Q: What does SCAN give for tetragonal Rb₂CsPO₄ (I-42m, no. 121)?
A: The calculated energy band gap is 3.99 eV.